Simulation summary

Compound & Symmetry & System & Functional & Remark & Result \\
\hline
orthorhombic Ni$_{2}$Si (dinickel silicide) & Pnma, #62 & unsupported Ø 0.81 nm nanowire with [010] axial orientation, made, 18-atom Ni$_{12}$Si$_{6}$ repeat unit & r2SCAN & partly reconstructed from the ideal cut & density of states at the Fermi level 0.520 states/(eV atom) \\
hydroxylated (0001) surface of α-Al$_{2}$O$_{3}$ at a bridging OH coverage of 15.3 nm⁻² & - & band of the bend of OH bonded to two Al (mixed with the symmetric N-C stretch of CH3 bonded to N; rock of CH3 bonded to N; the higher in wavenumber of 2 such; one mode per cell) at the reacting site before the step O-H* + O-SiMe2(NMe2)* → (O)2SiMe2* + HNMe2 (earlier: SiMe2(NMe2)2 binds at O-H and loses NMe2 as HNMe2), in-plane cell area of 1.4 nm² & PBEsol & not checked against measurements; rough, from few k-points & infrared intensity (per cell, summed over both in-plane directions) 85 km/mol \\
amorphous In-Ga-O with In:Ga = 1:1 & - & O atom (bonded to 2 In and 1 Ga; 2.58 Å from the defect) at an O vacancy with one H 3.4 Å away (charge -1; as H on metal; the missing O was bonded to 3 In and 1 Ga; the metals nearest to the vacant site are In at 1.5 Å, In at 2.0 Å, Ga at 2.2 Å, In at 3.3 Å and Ga at 3.6 Å) & LAK on r2SCAN geometries & such values missed their lab check; a learned potential made the glass; metals trap two of the electrons, and in HSE06 such forms are almost never as stable as charge +1 & quadrupole coupling C_Q of ¹⁷O 4.01 MHz \\
fluorinated m-HfO$_{2}$(-111) at a coverage of 18.3 F atoms nm⁻² & - & surface Hf atom (bonded to 4 F and 4 O; 2.2 Å below the adsorbate-free surface's top heavy atom) beside intact adsorbed BuSH, coverage 0.76 × 10¹⁴ cm⁻² & r2SCAN ΔSCF on r2SCAN+rVV10 geometries & its lab check passed, but had no case like this; the surface is metastable, as it has a lower form; its calibration, in a metal, may not carry over; a bond of the surface opens; less sure for a transition metal in a compound & core-level Hf 4f7/2 binding energy (from the vacuum level of the adsorbate-free surface, calibrated to one measured line) 24.76 eV \\
AlCl3F* → AlCl2F* + Cl* step on Al-terminated D0₂₃-ZrAl3(110) & - & - & r2SCAN+rVV10//rev-vdW-DF2 & the same calculation in rev-vdW-DF2 missed its lab check; no saddle, as the path falls straight to the products; the top lies below the separated reactants or products & energy of the proposed path's top above the adsorbed reactant -0.09 eV \\
amorphous In-Ga oxide (In:Ga = 3:1) & - & Ga atom (bonded to 4 O; 3.74 Å from the defect) at interstitial H (charge -1; as a hydroxyl; nearest metals In at 2.5 Å, In at 2.5 Å, In at 2.6 Å, In at 2.8 Å and In at 3.2 Å) & LAK on r2SCAN geometries & such values missed their lab check; a learned potential made the glass; metals trap two of the electrons, and in HSE06 such forms are almost never as stable as charge +1; includes a lasting rearrangement of the glass & quadrupole coupling C_Q of ⁷¹Ga -17.2 MHz \\
Si (silicon) & - & complex of chromium in an interstitial position and a substitutional aluminum dopant, lowest-energy configuration for each charge state & DD-r2SCAN & - & lowest principal value of the elastic dipole (positive if it expands the crystal) (charge 0) 6.8 eV; middle principal value of the elastic dipole (positive if it expands the crystal) (charge 0) 6.8 eV; highest principal value of the elastic dipole (positive if it expands the crystal) (charge 0) 8.9 eV \\
film of HfO$_{2}$ on SiO$_{2}$-covered Si(001) & - & O atom (bonded to 1 Si at 1.69 Å and 2 Hf at 1.99 to 2.32 Å; 2.0 Å from the defect's centre; 0.3 Å into the amorphous SiO2 from the SiO2/HfO2 interface nearest the channel's upper face) at an O vacancy (charge 0; 0.5 Å into the amorphous SiO2 from the SiO2/HfO2 interface nearest the channel's upper face) in a stack & r2SCAN ΔSCF on HSE06 geometries & atoms' shifts narrowly missed their lab check; one small model of the interface; a final state kept from drawing electrons into an empty level; without the defect, a final state kept from drawing electrons into an empty level & core-level O 1s binding-energy shift (relative to the same atom without the defect) 0.48 eV \\
zincblende zinc sulfide & - & vanadium substitutional on zinc, μ$_{tot}$(q = +1) = 2 μB, μ$_{tot}$(q = 0) = 3 μB & HISS & from an extrapolated curve; such barriers missed their lab check, and real ones can be far lower & classical capture barrier from the configuration-coordinate curves (electron capture at charge +1) 1.21 eV \\
GaN (gallium nitride) & - & complex of a fluorine substitutional on nitrogen and a cadmium substitutional on gallium, charge 0, spin 1/2, about C1 symmetry, nucleus: N with 4 Ga at 1.95 to 1.96 Å, 1.96 Å from the atom with the most spin & DD-PBE0 on HSE06 geometries & this charge is never the stable one & isotropic ¹⁴N hyperfine coupling a 12.2 MHz; axial ¹⁴N hyperfine coupling b (A∥ = a + 2b) 1.46 MHz; quadrupole coupling eQVzz/h of ¹⁴N 0.17 MHz; net spin on the atom (in its Voronoi cell) 0.030 electrons \\
Al(C2H5)3* + RuF5* → Al(C2H5)3F* + RuF4* on RuAl(110) (Al/Ru termination) & - & - & RPBE//rev-vdW-DF2 & this method puts whole depositions too far uphill; a bond is so stretched that an adsorbate may be little more than its pieces & reaction energy (each species adsorbed separately) -1.04 eV \\
InP (indium phosphide) & - & complex of phosphorus on the indium site and phosphorus on the indium site, charge -1, spin 1/2, about C1 symmetry, nucleus: P with 2 P at 2.23 to 2.24 Å, part of the defect and with the most spin & HSE06 & this charge is never the stable one; the isotropic part lacks core polarization & isotropic ³¹P hyperfine coupling a 584 MHz; axial ³¹P hyperfine coupling b (A∥ = a + 2b) 142 MHz \\
clean NiO(100) & - & etch step SOCl2(g) → Cl (on 1 Ni) + SOCl (on 2 Ni and 1 O), with the surface's Ni-O parted (SOCl2 breaking its S-Cl bond), surface area of 1.38 nm² per cell & r2SCAN+rVV10 & not checked against measurements; no Hubbard U; other bonds change too & energy of the same dissociation (from the separated reactants to its lowest product found, which may be bonded otherwise than in the equation) -1.80 eV \\
SnO$_{2}$(110) (rutile, fluorinated, F coverage 9.3 nm⁻²) & - & reaction SnH3* + F* + SiH4(g) → SnH4* + SiH3F(g) at a top Sn atom (originally bonded to 5 O and 1 F), surface area of 1.29 nm² per cell & ωB97M-V//r2SCAN+rVV10 & not checked against measurements; a state may be metastable; sensitive to the slab's thickness; the last uptake includes an O atom's return to its site & reaction energy of the ligand's uptake 0.02 eV \\
a single W adatom on Ti(0001) under 1.5% of biaxial tension & - & - & transition-state theory on r2SCAN+rVV10 & not checked against measurements; functionals disagree on its spin; the prefactor is assumed, and may be tenfold off & rate per path of hopping in the easiest direction (25 °C) 5.8e+10 s⁻¹; rate per path of hopping in the easiest direction (100 °C) 1.9e+11 s⁻¹ \\
interstitial carbon near the 4H-SiC(11-20)/SiO$_{2}$ interface & - & 0.7 Å into the amorphous SiO2 from interface 2, bonded to 1 C + 1 O at charge +2, bonded to 1 C + 1 O + 1 Si at charge -2 & TASK & one site in one model; one charge is only metastable; the same calculation in HSE06 missed its lab check & transition level above valence band of 4H-SiC (0/-1) 3.18 eV; transition level above valence band of 4H-SiC (-1/-2) 3.92 eV \\